crystal & symmetry & case & method & remark & result \\
\hline
β-Si$_3$N$_4$ & - & complex of carbon on the silicon site and titanium on the silicon site, charge 0, Cs symmetry, local vibrational mode: the highest of 2, in a phonon gap & DFT-r2SCAN & its lab check passed, but had no case like this; may lie within the host's longitudinal optical band & harmonic vibrational frequency 763 cm-1; ω$_{harm}$ (¹²C → ¹³C at the defect's C) 755 cm-1; ν̃_harm (¹⁴N → ¹⁵N at an N 1.47 Å from the defect C) 758 cm-1 \\
non-crystalline SiO$_2$ with 4.1 surface OH groups per square nanometer & - & reaction O-H* + HfCp(NMe2)3 → O-Hf(C5H5)(NMe2)2* + HNMe2 (HfCp(NMe2)3 = (cyclopentadienyl)tris(dimethylamido)hafnium) at a full inhibitor layer of trimethoxy(phenyl)silane (bound by SiPh(OMe)3 + H* → SiC8H11O2* + CH4O; 2.1 per nm²), less one molecule per cell,, lateral cell area 1.45 nm², under 10 Pa of gas & transition-state theory on HSE06-D3(BJ)//r²SCAN+rVV10 & not checked against measurements; one patch of a glass that a learned potential made; the reference layer relaxed to a lower form; the slab has a lower form; with estimated vibrations & base-10 logarithm of the per-site net rate in s⁻¹ at 150 °C, assuming no competing reactions 4.1; base-10 logarithm of the per-site net rate in s⁻¹ at 250 °C, assuming no competing reactions 4.0; base-10 logarithm of the per-site net rate in s⁻¹ at 350 °C, assuming no competing reactions 3.2 \\
amorphous InGaZnO$_4$ with a low mass density of 5.24 g cm⁻³ & - & Zn atom (bonded to 4 O at 1.87 to 2.24 Å), defect-free, melt-quenched sample 1 & HSE06 on r²SCAN geometries & such values missed their lab check; a learned potential made the glass & ⁶⁷Zn quadrupolar coupling constant C_Q 30.3 MHz \\
Ru(0001) (clean surface) & - & (cyclopentadienyl)tris(dimethylamido)hafnium adsorbed on a full inhibitor layer of N,N-dimethylaniline (bound by PhNMe2 → C8H10N* + ½ H2; 1.9 per nm²), 1.57 nm² of surface per supercell & rev-vdW-DF2//r²SCAN+rVV10 & not checked against measurements & molecular adsorption energy (negative if bound) -0.67 eV \\
Cl adsorbed on clean Mo(100), coverage 15.2 nm⁻² & - & periodic surface cell, 0.79 nm² in area & r²SCAN+rVV10 & a rebuilt layer, which a real surface needn't reach; r2SCAN+rVV10's magnetism here may be an artefact & mean QTAIM (Bader) atomic charge in the starting surface, surface Mo subsequently bonded to 3 added Cl -0.10 e; mean Bader charge of surface Mo bonded to 3 added Cl, after modification 0.54 e; initial mean bond distance to back-bonded Mo neighbours, intact bonds, for surface Mo that takes up 3 added Cl 2.704 Å; mean interatomic distance along intact Mo–Mo back bonds in the modified surface, for surface Mo binding 3 added Cl 2.816 Å \\
2×1 reconstruction of the clean Si(001) surface & - & reaction Sb2(g) → Sb2* (adsorption of a growth species), slab model with a 2.36 nm² lateral cell & r²SCAN+rVV10 & not checked against measurements & adsorbate binding energy E$_b$ (negative if bound) -4.68 eV \\
amorphous In-Ga-Zn oxide (In:Ga:Zn = 2:1:2) & - & O atom (bonded to 3 In and 1 Ga; to 1 In, 1 Ga and 1 Zn without the defect; 2.53 Å from the defect) at an O vacancy holding two H (charge 0; as two H on metals; the missing O was bonded to 2 In, 1 Ga and 1 Zn; nearest metals Zn at 1.9 Å, In at 2.2 Å, Ga at 2.3 Å, In at 2.6 Å and Zn at 3.1 Å) & HSE06 on r²SCAN geometries & such values missed their lab check; a learned potential made the glass; includes a lasting rearrangement of the glass & ¹⁷O quadrupole coupling constant (C_Q) -3.11 MHz \\
non-crystalline HfO$_2$ carrying 6.7 OH per nm² of surface & - & surface Hf atom (bonded to 6 O, and to Cl of the adsorbate; 3.3 Å below the adsorbate-free surface's top heavy atom) beside intact adsorbed AlCl3, coverage = 0.84/nm2 & r²SCAN ΔSCF on r²SCAN+rVV10 geometries & its lab check passed, but had no case like this; one small patch, and a learned potential made the glass; its calibration, in a metal, may not carry over; a bond of the surface opens; less sure for a transition metal in a compound & BE(Hf 4f7/2) relative to E$_{vac}$ of the surface prior to adsorption (single-line experimental calibration) 20.86 eV \\
reaction Ni(CH2CHCH)(Cp)* → Ni(Cp)* + CH2CHCH* on Ni/Si-terminated NiSi(111) & - & - & rev-vdW-DF2 & - & stretched Ni-C bond length in the TS geometry (bond breaking) 3.07 Å; magnitude of the imaginary vibrational wavenumber at the saddle point, slab kept rigid 35 cm-1; net Bader charge on the adsorbate in the activated complex -2.15 e; ZPE difference between transition state and initial state -0.01 eV \\
c-BN & - & complex of carbon on the nitrogen site and a vacant nitrogen site, charge 0, atom: C with 4 B at 1.51 to 1.58 Å, part of the defect & PBEsol ΔSCF on r²SCAN geometries & such values missed their lab check & ΔE$_B$(C 1s) relative to C_N (q = -1) 0.95 eV \\
adatom of H on free-standing monolayer WSe2 (2H) under 2% biaxial tension & - & - & DFT-HSE06 & the same atoms are lower as another defect; such sites, shapes and spins missed their lab check & perpendicular height of the H atom above the sheet's outermost atomic plane for q = 0 1.15 Å; net atomic charge of H from Bader analysis, charge state 0 -0.08 e; total magnetic moment (spin only) in charge state -1 0.0 μB; d$_{NN}$(H–Se), q = -1 1.60 Å; perpendicular height of the H atom above the sheet's outermost atomic plane for q = -1 1.18 Å; net atomic charge of H from Bader analysis, charge state -1 -0.19 e \\
hydroxylated α-Al$_2$O$_3$(0001) termination with 15.3 μ-OH/nm² & - & surface O atom (bonded to H and 2 Al, and to Mg of the adsorbate; 0.1 Å above the adsorbate-free surface's top heavy atom; one of 2 alike) beside the adsorbed product of the step O-H* + MgCp2 → O-Mg(C5H5)* + CpH, coverage = 0.73/nm2 & r²SCAN+rVV10 & the product may have lower forms & d(O–H) 0.97 Å; O-Al bond length (min) 1.86 Å; largest bond length d(O–Al) 2.02 Å; oxygen–magnesium bond distance to the adsorbate 2.02 Å \\
Rh & Fm-3m, #225 & interstitial chlorine atom at the 1/2⟨110⟩ edge dislocation, b = 1/2⟨110⟩, line direction ⟨112⟩, slip plane (111), defect spacing of 9.3 Å along the line & r²SCAN on PBEsol geometries & this method missed its lab check in other metals & binding energy to the dislocation (positive = attractive) 3.73 eV \\
the reaction SiHBr3* → SiHBr2* + Br* on Si-terminated C49-TiSi2(021) (axes a < c < b) & - & - & rev-vdW-DF2 & this method missed its lab check; the saddle is mainly another motion than the bond's breaking; further bonds break past the saddle & E$_{TS}$ − E$_{IS}$, with the adsorbed reactant as initial state 0.14 eV; TS energy vs. gas-phase reactant -0.28 eV \\
RP Ba$_2$SnO$_4$ & - & stress-free I4/mmm crystal, undistorted RP cell directions, a no longer than b & DFT (LDA) & the same calculation in r2SCAN+rVV10 missed its lab check & soft-mode frequency along the a axis 120 cm-1; soft-mode frequency along the b axis 120 cm-1; ω$_{soft}$ (E ∥ c) 164 cm-1; relative contribution of the soft mode to the lattice dielectric constant along a 0.52; soft-mode share of the b-axis lattice permittivity 0.52; fractional soft-mode contribution to ε$_{ion}$ along c 0.53 \\
the gas-phase dissociative ionization e⁻ + Ga(C5Me5)Me2 → GaMe2⁺ + C5Me5 + 2 e⁻ & - & - & r²SCAN-D4//ωB97X-D3(BJ) & not checked against measurements & 0 K thermochemical limit for the reaction 8.51 eV \\